Simulation summary

crystal, system, method, remark, N(E_F) in cation plane 7 [per eV per cation], N(E_F) in cation plane 8 [per eV per cation]
hexagonal wurtzite ZnO(0001) slab between the V-terminated (111) surfaces of two VN electrodes shorted together, "8 cation planes thick, rock-salt VN strained to fit the film, single domain, planes counted from the interface that the polarization points away from", r2SCAN+rVV10, not checked against measurements; an electrode reconstructed; an interface reacted, 0.063, 0.10